* Al8Cu2Co in C2/m: r²SCAN formation energy -0.15 eV per atom
* Nb6CP2 in P21/c: r²SCAN formation energy -0.74 eV per atom
* YMg5Cu2 in Immm: r²SCAN formation energy -0.08 eV per atom
* RhPt2Si in Fmmm: r²SCAN formation energy -0.55 eV per atom
* PaCo3P in I4mm: r²SCAN formation energy -0.55 eV per atom
* Al2Y6C in Fm-3m: r²SCAN formation energy -0.38 eV per atom
* Ba4PNI2 in P2/m: r2SCAN+rVV10 formation energy -1.47 eV per atom
* NpBi2Rb3Te6 in C2/m: r2SCAN+rVV10 formation energy -0.96 eV per atom